Calculated properties

According to LDA on r2SCAN+rVV10 geometries, a free-standing (110)-cut membrane of rutile-structured TiO2 (P42/mnm) comprising 6 cationic layers (2×1 in-plane supercell, bare slab, 2 Gd replacing Ti plus 1 O vacancy in a 38 Å² cell, dopants in the topmost cation layer) (remark: the same calculation in r2SCAN+rVV10 missed its lab check; includes a lasting rearrangement of the host) has a segregation energy E_seg relative to the centre of the film (negative if favourable) of -0.471 eV per Gd.
At the one-shot HSE06 on r2SCAN+rVV10 orbitals and geometries level, an m-Hf0.5Zr0.5O2 (001) slab in vacuum (P21/c, 6 cation layers) (Hf and Zr planes in alternation, 2×1 cell, bare slab, 2 Gd substituted for Hf and 1 O vacancy per 53 Å² cell, dopants in the next-to-surface cation layer of the pre-doping lower-vacuum-level face) (remark: the same calculation in r2SCAN+rVV10 missed its lab check; includes a lasting rearrangement of the host) shows a segregation energy E_seg relative to the centre of the film (negative if favourable) of 0.006 eV per Gd.